DFT results

cubic SnFe₄Ti (F4̄3m) was studied in r2SCAN meta-GGA, where its Sn 5p electron count per atom (filled states) equals 3.2 and its occupied Sn 5p band centre relative to EF equals -4.07 eV.
Within r2SCAN meta-GGA, orthorhombic In₆Mg₆Sr (Immm) is found to have an elastic modulus c11 of 67.5 GPa, an elastic modulus c12 of 21.8 GPa, an elastic modulus c13 of 29.8 GPa, an elastic modulus c22 of 104 GPa, an elastic modulus c23 of 21.9 GPa and an elastic modulus c33 of 66.8 GPa.
Within r2SCAN meta-GGA, tetragonal CuPd₁₄Ti (P4/mmm) is found to have a density of states at the Fermi energy of 1.03 per eV per atom.
rhombohedral Pb₂TlNaBr₆ (R3) was studied in HSE06 hybrid DFT, where its calculated energy gap equals 3.40 eV.
Within r2SCAN meta-GGA, orthorhombic Au₅Ca₆P (Immm) is found to have an interband part of Im ε(ω) at a photon energy of 3 eV of 8.1 and an interband part of Im ε(ω) at a photon energy of 5 eV of 5.6.
Within r2SCAN meta-GGA, Ba4BiSbO8 (Cmmm) is found to have a Ba 5p electron count per atom (filled states) of 5.9, a DOS-weighted average of E − E_VBM over occupied Ba 5p states of -12.39 eV, a Bi 6s electron count per atom (filled states) of 1.7, a DOS-weighted average of E − E_VBM over occupied Bi 6s states of -8.33 eV, a Bi 6p electron count per atom (filled states) of 1.3 and a DOS-weighted average of E − E_VBM over occupied Bi 6p states of -4.66 eV.
rhombohedral UScBa₃S₆ (R3̄c) was studied in r²SCAN+rVV10, where its local magnetic moment on Sc equals 0.09 μB and its local magnetic moment on U equals 2.47 μB.
monoclinic Co₂Fe (C2/m) was studied in r2SCAN meta-GGA, where its shear modulus equals 115 GPa, its Young's modulus E equals 288 GPa, its Poisson's coefficient ν equals 0.26, its theoretical density equals 8.54 g/cm^3, its inverse volume compressibility equals 198 GPa and its elastic anisotropy index Aᵁ equals 0.67.
tetragonal Al₅Rh₂NbTi₂ (P4/mbm) was studied in r2SCAN meta-GGA, where its worst-axis resistivity scaling figure of merit ρ0 × λ equals 48.1 ×10⁻¹⁶ Ω m².
Within r²SCAN+U, monoclinic WK₂CsF₆ (P2₁/c) is found to have a total magnetic moment per atom of 0.30 μB per atom.
Within r2SCAN meta-GGA, monoclinic Li₂Cr₂O₇·2H₂O (Cc) is found to have a calculated smallest valence-to-conduction band separation at the same k-point of 3.08 eV.
monoclinic PtNa₂H₈ (C2/m) was studied in r2SCAN meta-GGA, where its closest H–H contact distance equals 0.74 Å, its first-neighbor distance r(Pt–H) equals 1.63 Å and its first-neighbor distance r(Na–H) equals 2.42 Å.